Computed values

formula  symmetry  case  method  remark  result
MgCu9In2  C2/m  neutral vacancy on the Cu sublattice (site 1 of 3), 36-atom supercell, referenced to the pure elements  HSE06 hybrid DFT  doubtful: it includes the strain energy of another functional's geometry  formation enthalpy 0.38 eV
SrZnC2N4  P2_1/m  O incorporated on the N sublattice (site 2 of 3), 1-in-16 replacement  DFT-LDA  doubtful: it includes the strain energy of another functional's geometry  substitution energy -0.76 eV
BaAu2GaAl  I-4m2  (100) surface, 8.9 Å film  r2SCAN meta-GGA  -  density of states within about 0.2 eV of the Fermi energy 0.687 states/eV per atom
Ta3Nb4C2N5  P3m1  -  HSE06 hybrid DFT  -  formation enthalpy -1.01 eV/atom
Nb6PdGa  Pm-3  Si substituting for Ga, 1 in 4  GGA-PBEsol  -  density of states within about 0.4 eV of the Fermi energy 1.191 states/eV per atom
Ga8Al3  C2/m  (100) surface, 12.8 Å film  GGA-PBEsol  -  surface energy 0.73 J m⁻²
Ga3BNAs3  Cm  (010) surface, 9.1 Å film  mBEEF  doubtful: it includes the strain energy of another functional's geometry  surface energy 0.20 J m⁻²
Sc2In3GaN6  P3m1  neutral antisite Ga on the Sc sublattice (site 1 of 2), 36-atom supercell, referenced to the pure elements  DFT-LDA  doubtful: it includes the strain energy of another functional's geometry  formation enthalpy 4.26 eV